Simulation summary

DFT-LDA predicts that GeSi3C3Sn in P3m1 has a lattice parameter a of 3.336 Å, a lattice parameter c of 11.28 Å, a D_calc of 4.759 g/cc, an average nearest-neighbour interatomic distance of 1.944 Å and a minimum distance between any two atoms of 1.853 Å.